## sinoite (disilicon dinitride oxide), at a pressure of 8 GPa
DFT-LDA results
theoretical smallest direct gap: 6.132 eV